Simulation summary

| Compound | Space group | Case | Theory | Result |
|---|---|---|---|---|
| Zn4S2SeTe | Pm, no. 6 | - | PET-MAD-S 1.6 (machine-learned potential) | G_VRH 29.13 GPa; modulus of elasticity (Hill average) 75.67 GPa; Poisson's ratio (Voigt–Reuss–Hill average) 0.299; aggregate compressional wave velocity V_P 4.547 km s⁻¹; isotropic aggregate V_S 2.435 km s⁻¹; θ_D^el 286.8 K |
| Gd2LaYO6 | P3m1, no. 156 | (1+1) SL | SevenNet-l3i5 (machine-learned potential) | G_VRH 33.99 GPa; modulus of elasticity (Hill average) 93.65 GPa; C11 213.5 GPa; C12 131.4 GPa; C13 87.07 GPa; C33 149.1 GPa |